* BaLaPd2Ga2 (space group P-3m1), (11-20) surface, 9.0 Å film: PBEsol surface formation energy 0.89 J/m²
* Sr5SnS6 (space group C2/m): r2SCAN (remark: doubtful) electron effective mass 0.44 m_e
* In3SbTe2 (space group Immm), (100) surface, 6.5 Å film: HSE06 theoretical bandgap energy 0.00 eV
* Ti2MoSb (titanium molybdenum antimonide) (space group P4/mmm): AM05 near-Fermi-level density of states (DOS, window half-width ≈ 0.4 eV) 0.737 states/eV per atom